According to DFT-HSE06, interstitial O near the interface of amorphous Al2O3 on amorphous InGaZnO4 (0.5 Å into the amorphous InGaZnO4 from interface 1, bonded to 1 O at charge +2, bonded to 2 Ga + 1 Zn at charge -2) (remark: one site in one model; the defect moves or rebonds away from this site; this method missed its lab check) has an isotropic O-17 hyperfine coupling constant of the atom with the largest spin density, charge state -1 of -48.4 MHz.
At the rev-vdW-DF2 level, Ta in place of one Al atom 4.7 Å below the Al(111) surface shows a Δz of Ta from the topmost clean-surface atoms (positive outward) of -4.77 angstrom, an off-site relaxation distance of tantalum of 0.07 angstrom, a r(Ta–nearest Al) of 2.82 angstrom, a Ta Bader charge of -0.56 e and a maximal displacement magnitude among host atoms of 0.09 angstrom.
According to PBE0-D3(BJ)//ωB97X-D3(BJ), the gas-phase reaction Si(CH3)3(N(CH3)2) + cyclo[OSiH2OSiH2OSiH2] → Si(CH3)3(OSiH2OSiH2OSiH2N(CH3)2) (second reactant: a molecular model of a siloxane ring of three Si; surface modeled: silica) (remark: not checked against measurements) has an activation enthalpy at 298 K relative to the separated reactants on the singlet surface of 88.9 kJ/mol.
At the HSE06 on r2SCAN geometries level, nitrogen-doped 4H-SiC (P6_3mc) containing 1.3×10²¹ cm⁻³ of substitutional N_Si (2.78% of that sublattice) (periodic array of neutral dopants, site beside 4 C (quasi-cubic), at the undoped r2SCAN lattice, site symmetry m, no spin-orbit coupling) (remark: not checked against measurements) shows a calculated band gap E_g of the undoped host of 3.137 eV.
At the LAK level, tetragonal RuLaSi₃ (I4mm) (r2SCAN structure) shows a resistivity–mean free path product for transport along a, constant-λ approximation of 20.6 ×10⁻¹⁶ Ω m², a c-axis ρ₀λ figure of merit in the constant-mean-free-path approximation of 12.5 ×10⁻¹⁶ Ω m² and a resistivity times electron mean free path (same λ for all states, from the directional mean of the conductivity) of 17.0 ×10⁻¹⁶ Ω m².
According to transition-state theory on RPBE with PBEsol's prefactor, an isolated Ru adatom at the A-type step (square microfacet) of Ru(0001), with every third edge site occupied by Bi (remark: the same calculation in r2SCAN+rVV10 missed its lab check on barriers; the adatom is metastable, as it's lower once it enters or rearranges the surface; functionals disagree on its spin; the added element's arrangement is assumed) has a hop frequency per pathway along the bottom of the step at 25 °C of 3.2e-13 s⁻¹, a hop frequency per pathway along the bottom of the step at 100 °C of 3.8e-08 s⁻¹, a hop frequency per pathway along the bottom of the step at 250 °C of 0.024 s⁻¹ and a hop frequency per pathway along the bottom of the step at 400 °C of 39 s⁻¹.
At the HSE06 on r2SCAN geometries level, an O atom (bonded to 2 In and 1 Ga; 3.30 Å from the defect) at an O vacancy (charge +2; the missing O was bonded to 3 In; nearest metals In at 2.4 Å, In at 2.6 Å, In at 2.9 Å, Zn at 3.1 Å and In at 4.0 Å) in low-density a-InGaZnO₄ (ρ = 4.75 g/cm³) (remark: such values missed their lab check; a learned potential made the glass) shows an oxygen-17 quadrupolar coupling C_Q of 5.72 MHz.
At the RPBE//r2SCAN+rVV10 level, the reaction N-H* + AlMe2(OiPr) → N-AlMe(OiPr)* + CH4 (first ligand exchange) on NH₂-terminated α-cristobalite SiO₂(101) surface (4.9 groups per nm²) (1.63 nm² cell) (remark: r2SCAN+rVV10 missed its lab check on barriers; the surface is metastable, as it has a lower form) shows a ΔE‡ (from the adsorbed state) of 1.48 eV, an apparent activation energy (TS relative to the separated reactants) of 1.01 eV and a barrier for the back reaction of the adsorbed products of 2.22 eV.
According to r2SCAN+rVV10//rev-vdW-DF2, CH2NH adsorbed on Al/Co-terminated CoAl(110) (remark: the same calculation in rev-vdW-DF2 missed its lab check; the slab's lower magnetic state isn't used) has a chemisorption or physisorption energy (negative if bound) of -2.37 eV and a formation energy (gas-phase references: CH₄, NH₃, H₂) of 0.31 eV.
According to rev-vdW-DF2, SiHOH* dissociation into OH* and SiH* on Mo(321) (remark: further bonds break past the saddle) has an O-Si separation at the saddle point for the dissociating bond of 2.32 angstrom, a magnitude of the TS imaginary frequency with the slab atoms held fixed of 205 cm-1, a net adsorbate charge at the transition state from Bader analysis of -0.81 e and a ZPE difference between transition state and initial state of -0.03 eV.
According to r2SCAN with semicore states, an O atom (bonded to 4 Zn at 1.88 to 2.14 Å) in amorphous Ga-Zn oxide (Ga:Zn = 1:5) (defect-free, quenched sample 1) (remark: such values missed their lab check; a learned potential made the glass) has an oxygen-17 quadrupolar coupling C_Q of 2.43 MHz.
At the transition-state theory on r2SCAN+rVV10 level, the reaction Si-Si + H2O → Si-OH + H-Si of one molecule with one Si-Si bond in a-Si:H with 10 at.% H (H₁₂Si₁₀₈ model) (at one 2.43 Å bond picked for a low transition state and for a low product, with the attacked Si bonded to 4 Si, and the leaving Si to 4 Si at angles of 62°, 91° and 119° to the bond) (remark: not checked against measurements; a learned potential made the glass; the highest of 2 saddles; no tunnelling or back reaction) shows a common logarithm of the preexponential factor A in s⁻¹ (T = 25 °C, zero-point contribution included) of 12.0, a log10(k/s⁻¹) at 400 °C, with the molecule already next to the bond of 7.8, a common logarithm of the preexponential factor A in s⁻¹ (T = 400 °C, zero-point contribution included) of 11.9, a log10(k/s⁻¹) at 900 °C, with the molecule already next to the bond of 9.5 and a common logarithm of the preexponential factor A in s⁻¹ (T = 900 °C, zero-point contribution included) of 11.8.